First-principles data

formula  space group  method  volume [Å³ per atom]
In2AlP2As  Cm  r2SCAN meta-GGA  24.6